Task: estimate the HSE06 on r²SCAN geometries result for an O atom (bonded to 1 In and 2 Ga at 1.84 to 2.09 Å) in a-InGaZnO4 at a low density of 4.75 g/cm³ (defect-free, quenched sample 7) (remark: such values missed their lab check; a learned potential made the glass).
Answer: C_Q (e²qQ/h) of ¹⁷O 4.54 MHz